DFT results

Formula; Symmetry; Method; Result
CsAs2Se4; P-1; r2SCAN+rVV10; "hole mass (at 4° from b) 0.85 m_e; hole mass (at 28° from a) 1.4 m_e; hole mass (at 10° from [101]) 2.5 m_e"
C22H16CoN14S2; P-1; r2SCAN+rVV10; hole mass (at 9° from [101]) 13 m_e
AgSnSbTe3; P2_1/m; r2SCAN+rVV10; "hole mass (along b) 0.15 m_e; hole mass (at 2° from [101]) 0.50 m_e; hole mass (at 9° from [10−1]) 0.64 m_e"
RbSrScCl6; P-31c; r2SCAN+rVV10; "hole mass (in the ab plane) 25 m_e; hole mass (along c) 8.9 m_e"
Tutton salt Cs2Co(SO4)2·6H2O; -; r2SCAN+U; hole mass (along a) 34 m_e
vanadium dioxide; C2/m; r2SCAN+U; "hole mass (along b) 0.66 m_e; hole mass (at 19° from the normal to the bc plane) 1.6 m_e; hole mass (at 19° from c) 4.2 m_e"
Ca4LaO(BO3)3; Cm; r2SCAN; "hole mass (along b) 1.9 m_e; hole mass (at 29° from the normal to the bc plane) 1.9 m_e; hole mass (at 29° from c) 5.8 m_e"
FrNa2NbSe4; I-42m; r2SCAN+rVV10; "hole mass (in the ab plane) 2.0 m_e; hole mass (along c) 2.5 m_e"
CaAc2CoO6; P2_1/c; r2SCAN+U; "hole mass (along b) 4.4 m_e; hole mass (at 25° from [101]) 5.2 m_e; hole mass (at 9° from [10−1]) 13 m_e"
Tl2PbHgO2; P21/m; r2SCAN+rVV10; "hole mass (at 7° from the normal to the ab plane) 0.55 m_e; hole mass (at 7° from a) 1.1 m_e; hole mass (along b) 3.7 m_e"
Cs3TlTe4; Immm; r2SCAN+rVV10; "hole mass (along b) 0.88 m_e; hole mass (along a) 5.7 m_e; hole mass (along c) 42 m_e"
C13H10FNO; P2_1; r2SCAN+rVV10; "hole mass (along b) 1.1 m_e; hole mass (at 3° from the normal to the bc plane) 9.6 m_e; hole mass (at 3° from c) 34 m_e"